formula, space group, functional, lowest ω_opt(Γ) (< 0 if imaginary) [cm^-1]
Na2BiSbSe4, P2/m, PBEsol, 46.38